Calculated properties

Formula, Symmetry, Method, Intensity reflection coefficient at 450 nm [%], Intensity reflection coefficient at 550 nm [%], Intensity reflection coefficient at 633 nm [%], Intensity reflection coefficient at 650 nm [%]
C6HfNb5, C2/m, r²SCAN, 32, 36, 46, 47
Mo4Sc3, I4/mmm, r²SCAN, 53, 54, 54, 54
Ba2PtRhZn6, Fm-3m, r²SCAN, 45, 36, 35, 35
In2RhSn, Cmcm, r²SCAN, 58, 62, 60, 60
Pt3Bi4, C2/m, r²SCAN+rVV10, 58, 65, 68, 69
Au2BiTb5, I4/mcm, r²SCAN, 37, 44, 49, 50
BaMg3Rh, Pm-3m, r²SCAN, 44, 45, 39, 39
dipalladium silicide, P4/nmm, r²SCAN, 47, 56, 60, 60